Simulation summary

W(110), with half a layer of O in threefold hollows (2×1), full inhibitor layer of butanethiol (bound by BuSH → C4H9S* + ½ H2), 1.70 nm² cell, 5.3 molecules per nm² | r²SCAN+rVV10 (remark: this method missed its lab check on layers' densities and losses) | layer-averaged reaction energy per molecule -1.84 eV